Simulation summary

Ho2HgO4 [C2/m] was studied in DFT-r2SCAN, where its Fröhlich polaron constant α of conduction electrons equals 2.62, its e⁻ polaron binding energy equals 157 meV, its m*$_{pol}$ (electron) equals 2.1 m_e and its ⟨ħω_LO⟩ equals 57 meV.
SrBi$_2$Al$_2$O$_7$ [R32] was studied in DFT-r2SCAN, where its Fröhlich polaron constant α of conduction electrons equals 4.91, its e⁻ polaron binding energy equals 180 meV and its ⟨ħω_LO⟩ equals 33 meV.